DFT results

Calculations on W2Fe3Pt4 (C2/m) with r²SCAN yield a V/N of 14.2 Å3/atom.

With r²SCAN, we obtain for BaCa2Cu2Ge2 (R-3m) a plasma energy ħω_p of 1.67 eV, a root-mean-square Fermi velocity of 3.55 ×10⁵ m/s, a resistivity–mean free path product (ρλ) of 66.0 ×10⁻¹⁶ Ω m², a lowest plasma frequency ωp of 1.51 eV, a Drude plasma energy (maximum over directions) of 1.75 eV and a product of bulk resistivity and mean free path (ρ0λ) along the optimal axis of 58.7 ×10⁻¹⁶ Ω m².

With r²SCAN, we obtain for YScZr2N4 (Imma) a CIELAB lightness of 76, an a* (CIELAB colour) of 25, a colour coordinate b* of 69 and a chroma (C*ab) of 73.

Calculations on CmH2I (R-3m) with HSE yield a computed minimum vertical gap between the valence and conduction bands of 3.00 eV and a computed band gap with SOC of 2.42 eV.

Calculations on CaRhAuSi2 (I-4m2) with r²SCAN yield a density of electronic states at εF of 0.57 per eV per atom.

Calculations on CuIn3P2Te2 (P-4m2) with r2SCAN+rVV10 yield a modulus of elasticity in shear of 26.9 GPa, a Young's modulus of 70.2 GPa, a Poisson's ratio ν of 0.31, a mass density of 5.46 g/cm3, a bulk modulus −V(∂P/∂V) of 60.8 GPa and a universal anisotropy factor AU of 0.69.

Calculations on PdCu2Au2Zn2 (C2/m) with r²SCAN yield an elastic modulus c11 of 197 GPa, an elastic modulus c12 of 143 GPa, an elastic modulus c13 of 131 GPa, an elastic modulus c22 of 157 GPa, an elastic modulus c23 of 133 GPa and an elastic modulus c33 of 169 GPa.

Calculations on Fr2LiBr3 (Cmcm) with r2SCAN+rVV10 shifted to the HSE06 gap yield a photon energy at which the direct absorption coefficient reaches 1 μm⁻¹ of 5.33 eV, a computed excess of the optical onset over the energy gap of 0.08 eV, a photon energy at which the direct absorption coefficient reaches 10 μm⁻¹ of 6.43 eV, a direct absorption coefficient at 589 nm of 0.00 per μm and an ideal solar cell efficiency η (thickness L = 0.5 μm, direct absorption) of 0.0 %.

With r²SCAN, we obtain for La8CuAu2 (C2/m) a formation energy per atom of -0.36 eV per atom.

With r²SCAN, we obtain for Mg14HfNb (Amm2) an average Hf Bader charge of -3.57 e and an average Nb Bader charge of -4.57 e.

Calculations on Sc4NiZnGa2 (R-3m) with r²SCAN yield an electron occupation of the 4s subshell per gallium atom of 1.3, a gallium 4s band centre (filled states only, Fermi level at zero) of -6.75 eV, an electron occupation of the 4p subshell per gallium atom of 2.9 and a gallium 4p band centre (filled states only, Fermi level at zero) of -2.36 eV.

With r²SCAN, we obtain for LaY2TaO7 (Cmcm) an elastic modulus c11 of 279 GPa, an elastic modulus c12 of 102 GPa, an elastic modulus c13 of 103 GPa, an elastic modulus c22 of 274 GPa, an elastic modulus c23 of 112 GPa and an elastic modulus c33 of 316 GPa.